Simulation summary

crystal & space group & case & theory & result \\
\hline
Pd-Pb compound Pd₇Pb & Fm3̄m, No. 225 & under an applied pressure of 6 GPa & HSE06 hybrid DFT & V/N 15.3 Å³ per atom \\
GaTaO4 & Imm2 & - & SevenNet-0 (machine-learned potential) & V/N 11.3 Å³ per atom \\
barium selenide (Ba₄Se₃) & C2/m, No. 12 & lattice parameters set to Sr₄Se₃ values & HSE06 hybrid DFT & calculated band gap Eg 0.00 eV \\
Mo₂STe₃ & P3m1, No. 156 & biaxially strained by +2% in the (0001) plane & DFT-LDA & V/N 23.0 Å³ per atom \\